{"compound": "β-Si₃N₄(0001) surface with 6.0 OH and 6.0 NH groups per nm²", "system": "surface N atom (bonded to 2 H and 2 Si; donating 2 H bonds to O; 1.3 Å below the adsorbate-free surface's top heavy atom) beside intact adsorbed BF3, coverage 0.67 per nm²", "method": "r2SCAN+rVV10", "remark": "the surface is metastable, as it has a lower form; a bond of the surface opens", "N-H bond length (min) [angstrom]": 1.04, "largest bonded N–H distance [angstrom]": 1.05, "r(N-Si) [angstrom]": 1.82, "shortest H···O distance as hydrogen-bond donor [angstrom]": 1.70}